Compound, Case, Method, Remark, Result
isolated slab with 5 metal-atom layers built from bulk Fm-3m HfO2 in the (111) orientation, "double-sided HF adsorption, 1 per side per 44 Å² cell", one-shot HSE06 on r2SCAN+rVV10 orbitals and geometries, "not checked against measurements; the film left that phase as it relaxed, and what it became depends on the search", "excess energy per surface area (mean of both faces, relative to the crystal and free HF at 0 K) 0.054 J/m²; energy relative to the bulk monoclinic (P21/c) phase and free HF at 0 K 253.0 meV per cation"
a free-standing (0001) film of 6 cation layers cut from wurtzite (P63mc) AlN, "2×2 cell, with 1 × (Cl⁻ added on the positive face and H⁺ added on the negative face) per 33 Å² cell, faces named by its polarization as cut", one-shot HSE06 on r2SCAN+rVV10 orbitals and geometries, "not checked against measurements; the film left that phase as it relaxed, and what it became depends on the search", "excess energy per surface area (mean of both faces, relative to the crystal and free HCl at 0 K) 1.531 J/m²; energy relative to the bulk wurtzite (P63mc) phase and free HCl at 0 K 265.3 meV per cation"
unsupported (101) nanosheet comprising 8 cationic layers of orthorhombic Pca21-ZrO2, "polar axis ∥ c, double-sided H2O adsorption at 3 per 37 Å² per face", r2SCAN+rVV10, not checked against measurements; includes the effect of the field from its faces' net charge; it may have no barrier to the lower form; only metastable, "excess energy per surface area (mean of both faces, relative to the crystal and free H2O at 0 K) 0.056 J/m²; energy relative to the bulk monoclinic (P21/c) phase and free H2O at 0 K 51.0 meV per cation; energy above the lowest structure found for this film 88 meV per cation"